r²SCAN with the coupling to phonons gives hexagonal Co<sub>3</sub>Be<sub>4</sub>B<sub>2</sub> [#189] (spin-orbit: if heavy) a Sommerfeld coefficient γ (r2SCAN, SOC-corrected where applicable) of 7.72 mJ/(mol K²).

r²SCAN predicts that tetragonal PtInTaO<sub>6</sub>(110) surface [#102] has a γ<sub>surf</sub> of 1.3 J/m^2.